{"formula": "NpSi", "sg": "Pnma, orthorhombic", "xc": "r2SCAN meta-GGA", "electrons per atom (filled shells, Np 6d)": 2.4, "band centre from the Fermi level (filled shells, Np 6d) [eV]": -2.53, "electrons per atom (filled shells, Np 5f)": 4.1, "band centre from the Fermi level (filled shells, Np 5f) [eV]": -1.02, "electrons per atom (filled shells, Si 3p)": 2.7, "band centre from the Fermi level (filled shells, Si 3p) [eV]": -3.09}